Calculated properties

compound  space group  method  superconducting temperature at other mu star (0.10) [K]  superconducting temperature at other mu star (0.16) [K]
AuY  Cmcm  PBEsol+SOC  0.14  0.00
super-Cmcm indium monoantimonide  -  PBEsol+SOC  1.9  0.83
PdRhSe4  P2/m  r²SCAN  0.00  0.00
La3N6Ta2  I4/mmm  r²SCAN  0.74  0.00
CsCl-type LuHg  Pm-3m  r²SCAN  0.46  0.00
α-tungsten monoboride  I41/amd  PBEsol+SOC  2.0  0.51
BaIn9Ir2  P6/mmm  r²SCAN  0.00  0.00
purple plague (gold dialuminide)  Fm-3m  PBEsol+SOC  0.17  0.00
Al5IrY  P4/mmm  PBEsol+SOC  0.00  0.00
AuIn3Sr  I4mm  r²SCAN  0.58  0.12
Cu7Ge  Fm-3m  r²SCAN  0.00  0.00
Pd4RhZn5  P4/mmm  r²SCAN  0.00  0.00
N5Sc4Zr  Immm  r²SCAN  0.14  0.00
Al4Ge2RuY2  I4/mmm  r²SCAN  0.91  0.12
Sr2AlSi3  Imm2  r²SCAN  2.3  0.69
Ti4C3O  R-3m  r²SCAN  9.6  4.2
CuGaPt6  Fm-3m  r²SCAN  3.8  1.9
AuCu3-type Ga3Lu  -  r²SCAN  3.6  1.6
La2Au3GaAl4  P-4m2  PBEsol+SOC  0.33  0.00
AlNiYb  P-62m  r²SCAN  0.20  0.00
Ca2Cu  Pnma  r²SCAN  0.00  0.00
GaMg  I41/a  r²SCAN  1.7  0.54
CaTaIr2Al  I-4m2  PBEsol+SOC  0.23  0.00
NiAs-type IrSb  -  r²SCAN  5.2  3.3
IrSiZr  Pnma  r²SCAN  6.2  3.2
tetradymite-type Hf2PTe2  R-3m  PBEsol+SOC  0.34  0.00
Al3Ba2Ga4Zn  P-4m2  r²SCAN  0.40  0.00
Pd3Te2  Cmcm  PBEsol+SOC  3.6  1.9
Ru3W  P-6m2  r²SCAN  10  6.1
Y4CN  Imma  r²SCAN  0.11  0.00
fluorite-type PtSn2  Fm-3m  r²SCAN  0.15  0.00
ZrTa2N  P4/nmm  r²SCAN  3.0  1.2